Simulation summary

Formula & Case & Method & Remark & Result \\
\hline
clean (100) surface of TiN & reaction MoCl5 → MoCl4* + Cl* at a full inhibitor layer of 1,3-diisopropylimidazol-2-ylidene (bound by IiPr → C9H15N2* + ½ H2; 1.7 per nm²), less one molecule per cell,, in-plane cell area 1.78 nm² & r²SCAN+rVV10 & not checked against measurements; its electronic state is in doubt & saddle-point energy relative to the isolated reactants -5.86 eV; surface reaction barrier starting from the adsorbed state 0.86 eV; increase in TS energy caused by the inhibitor, relative to the uninhibited surface, each at its best site -0.23 eV; reaction energy from the separated reactants to the adsorbed products -6.80 eV \\
amorphous SiO2 with 4.1 OH per nm² & reaction O-[C6H15Si]* + HfCl4 → O-HfCl3* + [C6H15Si]Cl at a full inhibitor layer of (tert-butyl)(dimethylamino)dimethylsilane (bound by SiMe2(tBu)(NMe2) + H* → SiC6H15* + C2H7N; 2.1 per nm²), less one molecule per cell,, 1.45 nm² cell & rev-vdW-DF2//r²SCAN+rVV10 & not checked against measurements; one patch of a glass that a learned potential made; the slab has a lower form & saddle-point energy relative to the isolated reactants 1.15 eV; surface reaction barrier starting from the adsorbed state 2.00 eV; reaction energy from the separated reactants to the adsorbed products -0.13 eV; E(separated products) − E(separated reactants) 0.25 eV \\
clean copper (111) surface & reaction [C5H7O2]* + Ru(chd)(CO)3 → [C5H7O2]Ru(chd)(CO)2* + CO (Ru(chd)(CO)3 = tricarbonyl(1,3-cyclohexadiene)ruthenium) at a full inhibitor layer of acetylacetone (enol) (bound by Hacac → C5H7O2* + ½ H2; 2.7 per nm²), less one molecule per cell,, in-plane cell area 1.48 nm² & r²SCAN+rVV10 & not checked against measurements; from a constrained structure, not a true saddle & saddle-point energy relative to the isolated reactants -0.16 eV; surface reaction barrier starting from the adsorbed state 1.14 eV \\
clean ruthenium (0001) surface & reaction [C4H9S]* + Si(OH)(OtBu)3 → OH* + [C4H9S]Si(OtBu)3 (Si(OH)(OtBu)3 = tris(tert-butoxy)(hydroxy)silane) at a full inhibitor layer of butanethiol (bound by BuSH → C4H9S* + ½ H2; 5.7 per nm²), in-plane cell area 1.57 nm² & optB88-vdW//r²SCAN+rVV10 & not checked against measurements; a surface atom is drawn up, over an unknown barrier; an inhibitor lifts off the surface, over an unknown barrier; from a constrained structure, not a true saddle; its electronic state is in doubt & saddle-point energy relative to the isolated reactants 6.98 eV; surface reaction barrier starting from the adsorbed state 7.96 eV \\
amorphous HfO2 with 6.7 OH per nm² & reaction [C4H10O3Si]H* + Hf(NMe2)4 → [C4H10O3Si]Hf(NMe2)3* + HNMe2 (Hf(NMe2)4 = tetrakis(dimethylamido)hafnium) at a full inhibitor layer of butyltrihydroxysilane (bound by Si(nBu)(OH)3 + OH* → SiC4H11O3* + H2O; 4.2 per nm²), 1.19 nm² cell & optB88-vdW//r²SCAN+rVV10 & not checked against measurements; one patch of a glass that a learned potential made; the reference layer relaxed to a lower form & saddle-point energy relative to the isolated reactants -0.76 eV; surface reaction barrier starting from the adsorbed state 0.24 eV; reaction energy from the separated reactants to the adsorbed products -1.40 eV; E(separated products) − E(separated reactants) -1.08 eV \\
clean tungsten (110) surface & reaction [C4H9S]* + SiH3(NSi2H6) → NSi2H6* + [C4H9S]SiH3 at a full inhibitor layer of butanethiol (bound by BuSH → C4H9S* + ½ H2; 6.1 per nm²), less one molecule per cell,, in-plane cell area 1.48 nm² & r²SCAN+rVV10 & not checked against measurements; the reference layer relaxed to a lower form; the top may be a constrained point on the way into the layer & saddle-point energy relative to the isolated reactants 0.92 eV \\
clean molybdenum (110) surface & reaction Ta(NtBu)(NMe2)3 → Ta(NtBu)(NMe2)2* + NMe2* (Ta(NtBu)(NMe2)3 = (tert-butylimido)tris(dimethylamido)tantalum) at a full inhibitor layer of aniline (bound by aniline → C6H6N* + ½ H2; 2.6 per nm²), in-plane cell area 1.54 nm² & optB88-vdW//r²SCAN+rVV10 & not checked against measurements; from a constrained structure, not a true saddle & saddle-point energy relative to the isolated reactants 2.55 eV; surface reaction barrier starting from the adsorbed state 3.67 eV; increase in TS energy caused by the inhibitor, relative to the uninhibited surface, each at its best site 6.00 eV \\
amorphous Al$_2$O$_3$ with 7.2 OH/nm² & reaction [C7H5O2]* + MoCl5 → Cl* + [C7H5O2]MoCl4* at a full inhibitor layer of benzoic acid (bound by PhCOOH + OH* → C7H5O2* + H2O; 4.5 per nm²), less one molecule per cell,, in-plane cell area 1.11 nm² & optB88-vdW//r²SCAN+rVV10 & not checked against measurements; from a constrained structure, not a true saddle; one patch of a glass that a learned potential made; the slab has a lower form & saddle-point energy relative to the isolated reactants 1.12 eV; surface reaction barrier starting from the adsorbed state 2.09 eV \\